r2SCAN meta-GGA run on K3Cd4F12 (Im-3) finished: states at the Fermi level = 0.33 per eV per atom
r2SCAN meta-GGA run on SrSn5 (Immm) finished: states at the Fermi level = 0.40 per eV per atom
r2SCAN+rVV10 run on Sn5GeSb4 (I4/mmm, tetragonal), 121Sb Mössbauer spectroscopy finished: mean isomer shift against InSb = -1.36 mm/s
r2SCAN+rVV10 run on Cu2Bi2LaO4S2 (I4/mmm, tetragonal) finished: states at the Fermi level per eV per atom of its element (La 5d) = 0.009, states at the Fermi level per eV per atom of its element (La 4f) = 0.002, states at the Fermi level per eV per atom of its element (Bi 6s) = 0.023, states at the Fermi level per eV per atom of its element (Bi 6p) = 0.039, states at the Fermi level per eV per atom of its element (Cu 3d) = 0.83, states at the Fermi level per eV per atom of its element (O 2p) = 0.021
r2SCAN meta-GGA run on In2Zn2Sr3 (C2/m, monoclinic) finished: elastic constant (C46) = 0.7 GPa
r2SCAN meta-GGA run on PuAl4 (Imma) finished: largest spin moment within a sphere = 4.97 μB
r2SCAN meta-GGA run on RuCrVGe (F-43m, cubic) finished: wavelength (dip in reflectance) = 400 nm, reflectance (dip in reflectance) = 57 %
r2SCAN meta-GGA run on ScYTeS (R3m, rhombohedral) finished: interband ε2 (3 eV) = 7.0, interband ε2 (5 eV) = 6.2
r2SCAN meta-GGA run on GaRb2As2 (P21/c, monoclinic) finished: r2SCAN gap without the coupling = 1.35 eV
r2SCAN meta-GGA run on SnRu5Ti4 (P4/mmm, tetragonal) finished: plasma frequency = 3.05 eV, rms Fermi velocity = 6.01 ×10⁵ m/s, resistivity times mean free path = 33.8 ×10⁻¹⁶ Ω m², lowest plasma frequency = 0.95 eV, highest plasma frequency = 3.67 eV, resistivity times mean free path along best axis = 23.4 ×10⁻¹⁶ Ω m²
r2SCAN+U run on CrF3 (Pnma, orthorhombic) finished: electron mass (along b) = 1.6 m_e, electron mass (along a) = 1.7 m_e, electron mass (along c) = 1.9 m_e
r2SCAN+rVV10 run on C24H23BrO3 (P1) finished: elastic constant (C11) = 12.8 GPa, elastic constant (C12) = 9.1 GPa, elastic constant (C13) = 9.3 GPa, elastic constant (C22) = 23.4 GPa, elastic constant (C23) = 8.5 GPa, elastic constant (C33) = 18.8 GPa
r2SCAN+U run on Mn2Na3SbO6 (C2/m, monoclinic) finished: shear modulus = 58.8 GPa, Young's modulus = 148 GPa, Poisson ratio = 0.26, density = 4.69 g/cm³, hydrostatic bulk modulus = 99.2 GPa, universal anisotropy index = 0.36
r2SCAN meta-GGA run on Sn7Au2Ba3 (Cmmm, orthorhombic) finished: electrons per atom (filled shells, Ba 5p) = 6.0, band centre from the Fermi level (filled shells, Ba 5p) = -13.75 eV, electrons per atom (filled shells, Au 5d) = 9.6, band centre from the Fermi level (filled shells, Au 5d) = -4.97 eV, electrons per atom (filled shells, Sn 5s) = 1.7, band centre from the Fermi level (filled shells, Sn 5s) = -7.00 eV
r2SCAN meta-GGA run on TcGaSr2O6 (Fm-3m, cubic) finished: interband ε2 (3 eV) = 1.3, interband ε2 (5 eV) = 1.8
r2SCAN meta-GGA run on Sc2SrO4 (C2/c, monoclinic) finished: elastic constant (C44) = 42.5 GPa, elastic constant (C55) = 64.4 GPa, elastic constant (C66) = 74.4 GPa, elastic constant (C15) = -4.1 GPa, elastic constant (C25) = -2.6 GPa, elastic constant (C35) = -2.1 GPa